Calculated properties

[transition-state theory on PBEsol] single gold adatom at an A-type step, with its square microfacet, on Hf(0001) (remark: the same calculation in r2SCAN+rVV10 missed its lab check on barriers; the prefactor is assumed, and may be tenfold off): rate per path of descending the step by exchange (25 °C) = 0.076 s⁻¹, rate per path of descending the step by exchange (100 °C) = 35 s⁻¹, rate per path of descending the step by exchange (250 °C) = 39000 s⁻¹, rate per path of descending the step by exchange (400 °C) = 1.9e+06 s⁻¹